{"formula": "As4Mg4RbSc", "sg": "P2/m, monoclinic", "xc": "PBE", "calculated direct gap E_g,dir [eV]": 0.563}
{"formula": "MoSiTi", "sg": "P-62m, hexagonal", "case": "lattice parameters set to TiCoSi values", "xc": "PBEsol", "density of states N(E) averaged over approximately E_F ± 0.2 eV [states/eV per atom]": 0.872}